Within r²SCAN, W solute atom in the Σ9 (114)/[1-10] symmetric tilt GB of face-centred cubic Ir (solute coverage of one atom per 1.25 nm²) (remark: not checked against measurements; the parted cell's thin grains changed as it relaxed) is found to have a free-surface segregation energy, ΔE_seg^FS, relative to substitutional solute in bulk Ir, for the lowest-energy site on either fracture surface (negative = segregation favored) of -0.42 eV.

Within r²SCAN+rVV10, P at the coincidence interface of Ir(111) with two sheets of graphene (solute coverage of one atom per 0.83 nm², surface unit cells matched 13:16, relative rotation 13.9°, -0.5% and -0.5% strain on graphene) (remark: not checked against measurements; an idealized interface, with no sites tried inside the graphene) is found to have a free-surface segregation energy from a substitutional site in bulk Ir (negative if bound) (solute on the graphene fracture surface) of 2.11 eV.

Within r²SCAN, Zn at the Ir(111)/TiN(111) coincidence interface with N-terminated TiN (one impurity atom per 1.02 nm², near-coincidence match of 16:13 surface cells, in-plane rotation 13.9°, misfit accommodated by straining TiN 0.8% and 0.8%) (remark: not checked against measurements; an idealized interface, with no sites tried inside the TiN) is found to have a solute free-surface segregation energy, Ir fracture surface vs bulk Ir substitutional site (negative if favourable) of -2.25 eV.

Ti at the Ir(111)/α-Al2O3(0001) coincidence interface with Al-terminated α-Al2O3 (one impurity atom per 0.77 nm², near-coincidence match of 3:1 surface cells, in-plane rotation 30°, misfit accommodated by straining Al2O3 -1.1% and -1.1%) was studied in r²SCAN (remark: not checked against measurements; an idealized interface, with no sites tried inside the Al2O3; the cell's two interfaces act on each other across the thin layer), where its solute free-surface segregation energy, Ir fracture surface vs bulk Ir substitutional site (negative if favourable) equals -0.50 eV.